Simulation summary

Ir₂SnSb (space group Pmc2₁) by r2SCAN+rVV10 → cell volume per atom 18.8 Å³/atom
Ga₇AlP₈ (space group F4̄3m), Ni dopant on an Al site (Ni(Al)) by r2SCAN, against HSE06's band edges → donor energy level below the bottom of the conduction band 2.19 eV, acceptor transition level relative to the valence band maximum 0.75 eV, depth of the deepest CTL from the closest band edge 0.75 eV
ottemannite Sn2S3 (space group Pnma) by r2SCAN+rVV10 → formation energy from the elements -0.52 eV/atom; vs experimental value: formation enthalpy -263.59 kJ/mol (298 K)
Hf3CN2 (space group Immm) by DFT (PBEsol) → density 13.62 g cm⁻³, formation energy with respect to competing phases -2 meV/atom, density of states at the Fermi energy 0.27 per eV per atom
AgZn₂GaS₄ (space group I4̄2m) by r2SCAN meta-GGA → rigidity modulus 28 GPa, E 75 GPa
Sc₄Sb₃Se (space group Cmmm) by r2SCAN+rVV10 → bulk modulus 75 GPa
GdZnGa (space group P6₃/mmc), (0001)-oriented surface by r2SCAN meta-GGA → surface energy per unit area 1.20 J/m^2
Ti3ZnC2 (space group P63/mmc) by r2SCAN meta-GGA → surface formation energy of the most favourable termination of the easiest face at the C-rich extreme 1.39 J/m^2, electron work function for the energetically most favorable surface orientation and termination in the carbon-rich limit 4.10 eV
LaY₂Pt₉ (space group R3̄m) by r2SCAN meta-GGA → net magnetization 0.00 μB/atom
Nb₃W(PO₄)₆ (space group R3) by r2SCAN meta-GGA → net magnetization 0.09 μB/atom
rock-salt lutetium monotelluride (space group Fm3̄m) by r2SCAN+rVV10 → density 9.35 g cm⁻³, formation energy with respect to competing phases 68 meV/atom, cohesive energy per atom 4.81 eV/atom, density of states at the Fermi energy 0.53 per eV per atom
Lu₂CoAl₄Ge₂ (space group I4/mmm) by r2SCAN meta-GGA → formation energy from the elements -0.63 eV/atom
CoIr₂Te₆ (space group C2/m), (201̄)-oriented surface by r2SCAN meta-GGA → surface energy per unit area 0.44 J/m^2
PbTiO₄ (space group P2/c), (221)-oriented surface by r2SCAN meta-GGA → surface energy per unit area 0.93 J/m^2
CuAlTeSe (space group Cc) by r2SCAN+rVV10 → splitting between the lowest and next conduction bands at the conduction band minimum 0.29 eV, minimum VB1–VB2 splitting over states near the VBM 0.08 eV, effective hole mass mh* along the direction of smallest mass 0.29 m₀, hole effective mass in the heaviest direction 1.56 m₀, energy separation between the VBM and the opposite-spin valence band edge 0.00 eV, separation ΔE between the top valence band and the next lower band at the hole band edge 0.16 eV
betaII-lithium orthovanadate by r2SCAN meta-GGA → rigidity modulus 36 GPa, E 93 GPa
SrPO3F (space group P21/c) by HSE06 hybrid DFT → static dielectric constant 7.7
Ni2P (space group P-62m) by r2SCAN+rVV10 → density 7.61 g cm⁻³, cohesive energy per atom 4.96 eV/atom, density of states at the Fermi energy 0.632 per eV per atom; vs experimental value: density 7.33 g/cm³ (hexagonal, theoretical density)
PbSi₂₉N₄₀ (space group Pm) by r2SCAN meta-GGA → density 3.54 g cm⁻³, formation energy with respect to competing phases 58 meV/atom, cohesive energy per atom 5.89 eV/atom
defect chalcopyrite zinc indium telluride, (101)-oriented surface by r2SCAN+rVV10 → surface energy per unit area 0.47 J/m^2
Cd₂TeO₅ (space group C2/c) by derived from HSE06, and from the study of doping limits (r2SCAN, against HSE06's band edges) → energy difference between the n-type and p-type doping limits 1.40 eV
Cu₂MgSnTe₄ (space group I4̄2m), (001)-oriented surface by the study of adsorption in HSE06+D4 (starting from r2SCAN's structures) → CO adsorption energy (HSE06+D4) -0.52 eV
Hg₂CdTe₂S (space group Cmc2₁), (100)-oriented surface by r2SCAN meta-GGA → surface energy per unit area 0.12 J/m^2
TmLuOs (space group Pnma), (210)-oriented surface by r2SCAN meta-GGA → surface energy per unit area 1.34 J/m^2
La3Ta2N6 (space group I4/mmm), (101) surface by r2SCAN meta-GGA → surface energy per unit area 1.33 J/m^2
Na2BeSiO4 (space group Pca21), (010) surface, on: cation by r2SCAN meta-GGA → Ead of NH₃ on a metal(loid) cation -0.74 eV
gallium selenide (space group Pnnm) by r2SCAN meta-GGA → formation energy from the elements -0.59 eV/atom; vs experimental value: GaSe (phase not stated): formation enthalpy -35 kcal/mol (298 K, combustion calorimetry)
CaGaN (space group P4/nmm), (110) surface by r2SCAN+rVV10 → surface energy per unit area 0.79 J/m^2
Ga2SiS (space group I-42d) by r2SCAN+rVV10 → rigidity modulus 41 GPa, E 103 GPa
ZnMnO₃ (space group R3c) by r2SCAN meta-GGA → density 5.93 g cm⁻³, formation energy with respect to competing phases 82 meV/atom, cohesive energy per atom 4.46 eV/atom
Ag16Hg7Sn8WSe32 (space group P1) by r2SCAN+rVV10 → cell volume per atom 27.4 Å³/atom
SrIr4Bi12 (space group Im-3) by r2SCAN+rVV10 → formation energy from the elements -0.17 eV/atom